RPBE on rescaled r2SCAN geometries predicts that a free-standing [100] NW (diameter 0.58 nm) of HfSi2 in #63 (wire stoichiometry Hf2Si4, 6 atoms in the 1D unit cell) has a maximum atomic magnetic moment of 0.13 μ_B, a lowest site magnetic moment (largest moment taken as positive) of 0.01 μ_B and a sum of local magnetic moments per 6-atom cell of 0.39 μ_B. r2SCAN gives (310) cleavage of Si in #227 (one atomic layer split between the two cleavage faces) (remark: this cut was chosen for its relaxed work, and a flat one may break fewer bonds) a maximum atomic moment m_max at a rigid cleavage opening of 1.9 Å of 0.18 μ_B, a maximum atomic moment m_max at a rigid cleavage opening of 2.6 Å of 0.19 μ_B, a maximum atomic moment m_max at a rigid cleavage opening of 3.6 Å of 0.19 μ_B and a largest magnetic moment on any atom after complete rigid separation of 0.21 μ_B.